r²SCAN+rVV10 predicts that tetragonal As$_2$Ba$_2$Sb (space group P4/mbm, #127) has a reflectance (450 nm) of 43 %, a reflectance (550 nm) of 44 %, a reflectance (633 nm) of 40 % and a reflectance (650 nm) of 40 %.
r²SCAN gives tetragonal Al$_6$TaTi (space group P4/mmm, #123) a unscreened plasma energy of free electrons of 2.93 eV, a least unscreened plasma energy over polarisations of 2.62 eV, a lowest plasmon of 17.26 eV, a sunlight absorbed by an opaque piece of 48 %, a daylight through a 10 nm film of 16 % and a width of hyperbolic range of 0.00 eV.
r²SCAN gives hexagonal CsS$_4$Sc$_2$Tl (space group P$\bar{6}$m2, #187) a mean Bader charge (Cs) of 0.78 e, a mean Bader charge (Tl) of 0.62 e, a mean Bader charge (Sc) of 1.89 e and a mean Bader charge (S) of -1.30 e.
r²SCAN+U predicts that monoclinic CoLa$_2$O$_6$Ti (space group P2$_1$/c, #14) has a Neel temperature of 14 K, a mean field temperature of 18 K, a Curie Weiss temperature of -13 K, a magnon bandwidth of 3.4 meV and a fastest magnon speed of 2.0 km/s.